DFT results

We ran r2SCAN with spin–orbit coupling on holes in BaPd2P2 [P4/mmm] (remark: The undoped crystal's own electrons and holes change the coefficient by 10 μV/K or more up to 10²¹ per cm³ at 300 K, up to 10²¹ at 600 K and up to 10²¹ at 900 K, and the second set's often at heavier doping and lower temperature too. Those values, of which some even have their sign reversed, hang on the overlap, and on giving electrons and holes the same relaxation time. r2SCAN can close a real gap) and found that its Seebeck coefficient at 600 K (doping 1e+18 per cm³) is -4 μV/K, its Seebeck coefficient at 600 K (doping 1e+19 per cm³) is -4 μV/K, its Seebeck coefficient at 600 K (doping 1e+20 per cm³) is -4 μV/K and its Seebeck coefficient at 600 K (doping 1e+21 per cm³) is -10 μV/K.
When electrons in Rb2CuTaS4 [Fddd] is calculated with r2SCAN with spin–orbit coupling, the Seebeck coefficient at 600 K (doping 1e+18 per cm³) is -731 μV/K, the Seebeck coefficient at 600 K (doping 1e+19 per cm³) is -532 μV/K, the Seebeck coefficient at 600 K (doping 1e+20 per cm³) is -333 μV/K and the Seebeck coefficient at 600 K (doping 1e+21 per cm³) is -130 μV/K.
When electron carriers in La3Au3Sb4 [I-43d] is calculated with r2SCAN with spin–orbit coupling (remark: The undoped crystal's own electrons and holes change the coefficient by 10 μV/K or more up to 10¹⁸ per cm³ at 600 K and up to 10¹⁹ at 900 K, and the second set's often at heavier doping and lower temperature too. Those values hang on the gap, and on giving electrons and holes the same relaxation time. r2SCAN usually makes a gap too narrow. HSE06 gives these bands a gap of 0.77 eV), the Seebeck coefficient at 600 K (doping 1e+18 per cm³) is -548 μV/K, the Seebeck coefficient at 600 K (doping 1e+19 per cm³) is -379 μV/K, the Seebeck coefficient at 600 K (doping 1e+20 per cm³) is -205 μV/K and the Seebeck coefficient at 600 K (doping 1e+21 per cm³) is -70 μV/K.
We ran r2SCAN with spin–orbit coupling on electron carriers in Sb2OSeS [C2/m] and found that its Seebeck coefficient at 600 K (doping 1e+18 per cm³) is -572 μV/K, its Seebeck coefficient at 600 K (doping 1e+19 per cm³) is -375 μV/K, its Seebeck coefficient at 600 K (doping 1e+20 per cm³) is -189 μV/K and its Seebeck coefficient at 600 K (doping 1e+21 per cm³) is -38 μV/K.
When electron carriers in LiSrB3S6 [Cc] is calculated with HSE06 with spin–orbit coupling, the Seebeck coefficient at 600 K (doping 1e+18 per cm³) is -740 μV/K, the Seebeck coefficient at 600 K (doping 1e+19 per cm³) is -541 μV/K, the Seebeck coefficient at 600 K (doping 1e+20 per cm³) is -342 μV/K and the Seebeck coefficient at 600 K (doping 1e+21 per cm³) is -141 μV/K.
When holes in KSn(SO4)F [P-1] is calculated with r2SCAN with spin–orbit coupling, the Seebeck coefficient at 600 K (doping 1e+18 per cm³) is 645 μV/K, the Seebeck coefficient at 600 K (doping 1e+19 per cm³) is 447 μV/K, the Seebeck coefficient at 600 K (doping 1e+20 per cm³) is 254 μV/K and the Seebeck coefficient at 600 K (doping 1e+21 per cm³) is 93 μV/K.
We ran HSE06 with spin–orbit coupling on holes in Ba2MgO3 [C2/c] and found that its Seebeck coefficient at 600 K (doping 1e+18 per cm³) is 791 μV/K, its Seebeck coefficient at 600 K (doping 1e+19 per cm³) is 593 μV/K, its Seebeck coefficient at 600 K (doping 1e+20 per cm³) is 395 μV/K and its Seebeck coefficient at 600 K (doping 1e+21 per cm³) is 206 μV/K.
We ran HSE06 with spin–orbit coupling on electrons in YScO2S [P4mm] and found that its Seebeck coefficient at 600 K (doping 1e+18 per cm³) is -629 μV/K, its Seebeck coefficient at 600 K (doping 1e+19 per cm³) is -432 μV/K, its Seebeck coefficient at 600 K (doping 1e+20 per cm³) is -241 μV/K and its Seebeck coefficient at 600 K (doping 1e+21 per cm³) is -104 μV/K.
When electrons in Th3P4 [I-43d] is calculated with r2SCAN with spin–orbit coupling (remark: The undoped crystal's own electrons and holes change the coefficient by 10 μV/K or more up to 10¹⁹ per cm³ at 600 K and up to 10¹⁹ at 900 K, and the second set's often at heavier doping and lower temperature too. Those values hang on the gap, and on giving electrons and holes the same relaxation time. r2SCAN usually makes a gap too narrow. HSE06 gives these bands a gap of 0.55 eV), the Seebeck coefficient at 600 K (doping 1e+18 per cm³) is -211 μV/K, the Seebeck coefficient at 600 K (doping 1e+19 per cm³) is -299 μV/K, the Seebeck coefficient at 600 K (doping 1e+20 per cm³) is -139 μV/K and the Seebeck coefficient at 600 K (doping 1e+21 per cm³) is -61 μV/K.
When holes in HfP2O6F2 [P-3m1] is calculated with r2SCAN with spin–orbit coupling, the Seebeck coefficient at 600 K (doping 1e+18 per cm³) is 718 μV/K, the Seebeck coefficient at 600 K (doping 1e+19 per cm³) is 519 μV/K, the Seebeck coefficient at 600 K (doping 1e+20 per cm³) is 321 μV/K and the Seebeck coefficient at 600 K (doping 1e+21 per cm³) is 128 μV/K.
We ran HSE06 with spin–orbit coupling on holes in In2AlN3 [Cmc21] and found that its Seebeck coefficient at 600 K (doping 1e+18 per cm³) is 740 μV/K, its Seebeck coefficient at 600 K (doping 1e+19 per cm³) is 542 μV/K, its Seebeck coefficient at 600 K (doping 1e+20 per cm³) is 346 μV/K and its Seebeck coefficient at 600 K (doping 1e+21 per cm³) is 169 μV/K.
When electron carriers in Bi7Ta3O18 [C2/m] is calculated with r2SCAN with spin–orbit coupling, the Seebeck coefficient at 600 K (doping 1e+18 per cm³) is -674 μV/K, the Seebeck coefficient at 600 K (doping 1e+19 per cm³) is -476 μV/K, the Seebeck coefficient at 600 K (doping 1e+20 per cm³) is -278 μV/K and the Seebeck coefficient at 600 K (doping 1e+21 per cm³) is -83 μV/K.
When electron carriers in MgGaN [P4/nmm] is calculated with r2SCAN with spin–orbit coupling (remark: The undoped crystal's own electrons and holes change the coefficient by 10 μV/K or more up to 10²¹ per cm³ at 300 K, up to 10²¹ at 600 K and up to 10²¹ at 900 K, and the second set's often at heavier doping and lower temperature too. Those values hang on the overlap, and on giving electrons and holes the same relaxation time. r2SCAN can close a real gap), the Seebeck coefficient at 600 K (doping 1e+18 per cm³) is -4 μV/K, the Seebeck coefficient at 600 K (doping 1e+19 per cm³) is -4 μV/K, the Seebeck coefficient at 600 K (doping 1e+20 per cm³) is -4 μV/K and the Seebeck coefficient at 600 K (doping 1e+21 per cm³) is -4 μV/K.
We ran HSE06 with spin–orbit coupling on holes in Cu2GeO3 [Imm2] and found that its Seebeck coefficient at 600 K (doping 1e+18 per cm³) is 768 μV/K, its Seebeck coefficient at 600 K (doping 1e+19 per cm³) is 570 μV/K, its Seebeck coefficient at 600 K (doping 1e+20 per cm³) is 373 μV/K and its Seebeck coefficient at 600 K (doping 1e+21 per cm³) is 193 μV/K.
When holes in Sr2CaAs2 [Ibam] is calculated with r2SCAN with spin–orbit coupling, the Seebeck coefficient at 600 K (doping 1e+18 per cm³) is 601 μV/K, the Seebeck coefficient at 600 K (doping 1e+19 per cm³) is 404 μV/K, the Seebeck coefficient at 600 K (doping 1e+20 per cm³) is 223 μV/K and the Seebeck coefficient at 600 K (doping 1e+21 per cm³) is 98 μV/K.
We ran HSE06 with spin–orbit coupling on electrons in TlCdCl3 [Pnma] and found that its Seebeck coefficient at 600 K (doping 1e+18 per cm³) is -598 μV/K, its Seebeck coefficient at 600 K (doping 1e+19 per cm³) is -399 μV/K, its Seebeck coefficient at 600 K (doping 1e+20 per cm³) is -202 μV/K and its Seebeck coefficient at 600 K (doping 1e+21 per cm³) is -48 μV/K.